First-principles data

When an O atom (bonded to 2 In and 1 Zn at 1.89 to 2.11 Å) in low-density amorphous structure of InGaZnO4 at 5.53 grams per cubic centimetre (defect-free, quenched sample 8) is calculated with LAK on r2SCAN geometries (remark: such values missed their lab check; a learned potential made the glass), the ¹⁷O quadrupolar coupling constant C_Q is 3.78 MHz.